Simulation summary

When an I atom (in H2ISi; bonded to Si; accepting an H bond from O) of reacted SiH2I2 (split into H2ISi (on Ge) and I (on Si)) on Si0.5Ge0.5(100) surface with OH bound to the Si atom and H to the Ge atom of each dimer, on alternating sides of the row (surface concentration Γ = 0.82 nm⁻²) is calculated with r²SCAN+rVV10 (remark: one random arrangement of the alloy; other products may be lower), the I-Si bond distance is 2.48 Å, the accepted H-bond length (H···acceptor, O donor) is 2.67 Å and the vertical distance above the highest heavy atom of the adsorbate-free surface is 2.0 Å.